Simulation summary

Formula  System  Theory  Remark  Result
Ge (Fd-3m) substitutionally doped with 1.4×10²¹ cm⁻³ N (3.12 at.%)  periodically repeated neutral dopants, lattice constants fixed at the undoped r2SCAN values, no SOC, L-point conduction band edge  LAK on r²SCAN geometries  not checked against measurements; one dopant per cell can't show mixed charge states  number of delocalized host-band carriers per dopant atom 0.00
gaseous Al2Me6⁺  doublet, cation of: trimethylaluminium dimer  ωB97X-D3(BJ)  -  minimum Hirshfeld spin population on a single methyl ligand 0.00; highest Hirshfeld spin population among the methyl ligands 0.74
the aqueous cleavage of the Al-F bond of AlF2(H2O)3-F by F⁻  3 further explicit waters, etchant at 1 mol/L, a path on which the metal first binds the new group  PBE0-D3(BJ)/SMD//B3LYP-D4  this method missed its lab check; ωB97M-V's barriers on metals are below measured ones  Gibbs free energy barrier at 25 °C (largest rise from the reactants or any preceding minimum) 48.4 kJ mol⁻¹; log₁₀(k<sub>TST</sub>/s⁻¹) per bond (25 °C, [etchant] = 1 M) 4.3
isolated neutral Ar–Tc atom pair  spin treatment: unrestricted, state: lowest found  scalar-relativistic ωB97M-V  unlike r2SCAN's  net number of unpaired electrons at 0.35 Å 1; net number of unpaired electrons at 0.4 Å 1; net number of unpaired electrons at 1 Å 1; net number of unpaired electrons at 2 Å 3
second intermediate minimum on the reaction profile for Si–N scission by HF<sub>2</sub>⁻ in the water-solvated silicon nitride model cluster Si(OH)<sub>3</sub>-NHSiH<sub>3</sub>  3 further explicit waters, etchant at 1 mol/L, associative path; at this point: adduct  B3LYP-D4/C-PCM  -  length of the Si–N bond to the leaving group 1.991 angstrom; interatomic distance between Si and F in the new bond 1.707 angstrom; entering group–reaction centre–leaving group bond angle 175 °
the reactant complex of the gas-phase ligand exchange Rh(CH2CHCHCH2)Cp + AlCl3 → Rh(CH2CHCHCH2)Cl + AlCpCl2  singlet  r²SCAN-D4//ωB97X-D3(BJ)  not checked against measurements  enthalpy at 298 K with respect to the infinitely separated reactants -105.8 kJ mol⁻¹
reaction chain-C6* → 2 CCC* on Si-terminated PtSi(011) (axes b < a < c)  chain-C6: a chain of bare carbon atoms  rev-vdW-DF2  not checked against measurements; the surface itself rearranges  energy change of the surface reaction, each species adsorbed on its own 1.21 eV
bare Mo(110) slab  reaction MoCl5 → MoCl4* + Cl* at a full inhibitor layer of acetic acid (bound by AcOH → C2H3O* + O* + ½ H2; 3.9 per nm²), 1.54 nm² surface unit cell  optB88-vdW//r²SCAN+rVV10  not checked against measurements  ΔE, separated reactants → adsorbed products -2.85 eV
GaAs (F-43m) with Sn on 3.12% of the Ga sites (6.9×10²⁰ cm⁻³)  periodic array of neutral dopants, at the undoped r2SCAN lattice, site symmetry -43m  r²SCAN  not checked against measurements  mean NN distance d<sub>NN</sub> of Sn 2.605 angstrom; off-centre displacement of tin 0.00 angstrom; mean nearest-neighbour distance at the substitution site in the pristine host 2.454 angstrom
an isolated pair of neutral Si and Bi atoms  lowest electronic state found, relative to the separate atoms  scalar-relativistic CCSD(T)  not checked against measurements; lacks spin-orbit coupling, which matters here  interaction energy ΔE<sub>int</sub> at 1.6 Å 11.06 eV; interaction energy ΔE<sub>int</sub> at 1.8 Å 2.935 eV; interaction energy ΔE<sub>int</sub> at 2 Å -0.726 eV; interaction energy ΔE<sub>int</sub> at 2.2 Å -2.083 eV
surface dissociation step Si<sub>2</sub>(ad) → 2 Si(ad) on ruthenium(10-15)  -  harmonic transition-state theory on rev-vdW-DF2  this method missed its lab check on barriers  log10(k<sub>rev</sub>/s⁻¹) at 300 °C, per site at unit coverages 4.4
amorphous indium gallium zinc oxide (In:Ga:Zn = 3:1:1 in atomic ratio) with interstitial oxygen  site where the defect of charge 0 relaxes into a peroxide species, one O with Zn and Ga neighbors at 1.97 and 2.04 Å, its partner with In neighbors at 2.09 and 2.19 Å  HISS  a learned potential made the glass; not checked against measurements, and a related check on crystals missed; one site in one model  (0/2-) defect level below the bottom of the conduction band 0.73 eV; (0/2-) defect level above the top of the valence band 2.34 eV